DFT results

Bi3AsTe3 in P21/m, (010) surface, 4.3 Å film / PBEsol / γ_surf 0.26 J/m2
MnFe2PdNi2 in P4/mmm, #123, (110) slab, t_film = 3.7 Å / r2SCAN / γ_surf 2.01 J/m2
EuIr2Si2 in I4/mmm, #139, (100) slab, t_film = 6.1 Å / SevenNet-l3i5 (machine-learned potential) / γ_surf 1.52 J/m2
YRhPO in P4/nmm, #129, (101) slab, t_film = 10.5 Å / N12 (remark: doubtful: it includes the strain energy of another functional's geometry) / γ_surf 1.10 J/m2
NbPtSi in Pnma, #62, (110) slab, t_film = 8.2 Å / MACE-MPA-0 (machine-learned potential) / γ_surf 2.04 J/m2
Ag2SiSe3 in Cmc21, #36, (100) slab, t_film = 12.0 Å / LDA (remark: doubtful: it includes the strain energy of another functional's geometry) / γ_surf 0.19 J/m2
CsGaP in Immm, #71, (100) slab, t_film = 5.8 Å / LDA (remark: doubtful: it includes the strain energy of another functional's geometry) / γ_surf 0.75 J/m2
AuBi in Fm-3m, #225, (110) slab, t_film = 6.2 Å / PBEsol / γ_surf 0.58 J/m2